First-principles data

Compound & Symmetry & Functional & Result \\
\hline
CrH$_4$Na & P2$_1$, monoclinic & PBE, unrelaxed & mean altermagnetic band splitting calculated with PBE 0.043 eV; largest altermagnetic band splitting calculated with PBE 0.26 eV; largest on-site moment m$_{max}$ in GGA-PBE 1.99 μ_B \\
FeTe & P4$_2$/mmc, tetragonal & PBE, unrelaxed & mean altermagnetic band splitting calculated with PBE 0.146 eV; largest altermagnetic band splitting calculated with PBE 0.70 eV; PBE current spin polarization along the optimal direction 37 %; largest on-site moment m$_{max}$ in GGA-PBE 2.88 μ_B \\